{"formula": "HfTiCo2Ge4", "sg": "P4mm", "xc": "DFT (r2SCAN)", "ΔEf [eV atom⁻¹]": -0.40}
{"formula": "PbWSSe3", "sg": "Pm", "xc": "LAK", "remark": "doubtful: it includes the strain energy of another functional's geometry", "ΔEf [eV atom⁻¹]": -0.27}
{"formula": "SrTlO6Br", "sg": "P312", "xc": "DFT (PBEsol)", "remark": "doubtful: two programs disagree under PBEsol", "ΔEf [eV atom⁻¹]": -0.76}
{"formula": "Ta2WVS8", "sg": "Imm2", "xc": "r²SCAN+rVV10", "remark": "doubtful: it includes the strain energy of another functional's geometry", "ΔEf [eV atom⁻¹]": -1.12}
{"formula": "L12 VCo3", "xc": "MACE-MPA-0 (machine-learned potential)", "ΔEf [eV atom⁻¹]": -0.17}
{"formula": "magnesium scandium vanadium oxide Mg2ScVO6", "sg": "R3", "xc": "DFT (PBEsol)", "ΔEf [eV atom⁻¹]": -2.88}
{"formula": "Rh3CuAl4 intermetallic", "sg": "Pmmm", "xc": "DFT (LDA)", "remark": "doubtful: it includes the strain energy of another functional's geometry", "ΔEf [eV atom⁻¹]": -0.86}
{"formula": "Hf3SnC2 MAX phase", "xc": "PET-MAD-S 1.6 (machine-learned potential)", "ΔEf [eV atom⁻¹]": -0.98}
{"formula": "Heusler TiCu2Al", "xc": "SevenNet-0 (machine-learned potential)", "ΔEf [eV atom⁻¹]": -0.31}
{"formula": "calcium copper selenide CaCu2Se2", "sg": "P-3m1", "xc": "PET-OMAD-S (machine-learned potential)", "ΔEf [eV atom⁻¹]": -0.85}
{"formula": "thallium indium iodide TlIn4I5", "sg": "R-3m", "xc": "DFT (r2SCAN)", "ΔEf [eV atom⁻¹]": -0.67}
{"formula": "strontium titanium ruthenium oxide Sr2TiRuO6", "sg": "Fm-3m", "xc": "hybrid DFT (HSE06)", "ΔEf [eV atom⁻¹]": -2.57}
{"formula": "LaCuSTe", "sg": "R-3m", "xc": "DFT (PBEsol)", "ΔEf [eV atom⁻¹]": -1.22}
{"formula": "ordered InAs0.2Sb0.8", "sg": "I-4", "xc": "DFT (LDA)", "ΔEf [eV atom⁻¹]": -0.12}
{"formula": "Zr4GaCdC2", "sg": "P-6m2", "xc": "hybrid DFT (HSE06)", "remark": "doubtful: it includes the strain energy of another functional's geometry", "ΔEf [eV atom⁻¹]": -0.77}
{"formula": "Sn7SiC4", "sg": "P3m1", "xc": "hybrid DFT (HSE06)", "remark": "doubtful: it includes the strain energy of another functional's geometry", "ΔEf [eV atom⁻¹]": 0.74}
{"formula": "Pb4SnS3Te2", "sg": "R3m", "xc": "r²SCAN+rVV10", "ΔEf [eV atom⁻¹]": -0.56}
{"formula": "ordered AlP0.5As0.5", "sg": "P4/mmm", "xc": "PET-MAD-S 1.6 (machine-learned potential)", "ΔEf [eV atom⁻¹]": -0.31}
{"formula": "calcium cobalt gold silicide CaCoAuSi2", "sg": "I-4m2", "xc": "DFT (PBEsol)", "ΔEf [eV atom⁻¹]": -0.51}
{"formula": "Mg2TiSiN4", "sg": "Pmn2_1", "xc": "DFT (PBEsol)", "ΔEf [eV atom⁻¹]": -1.30}
{"formula": "platinum tin tantalum sulfide PtSn2Ta2S10", "sg": "P-3m1", "xc": "DFT (LDA)", "remark": "doubtful: it includes the strain energy of another functional's geometry", "ΔEf [eV atom⁻¹]": -0.75}
{"formula": "zirconium vanadium selenide ZrV3Se8", "sg": "R-3m", "xc": "r²SCAN+rVV10", "ΔEf [eV atom⁻¹]": -0.98}
{"formula": "titanium iron rhodium germanide TiFeRhGe", "sg": "F-43m", "xc": "MACE-MPA-0 (machine-learned potential)", "ΔEf [eV atom⁻¹]": -0.56}
{"formula": "InB6N4P3", "sg": "Imm2", "xc": "PET-OMat-S (machine-learned potential)", "ΔEf [eV atom⁻¹]": -0.22}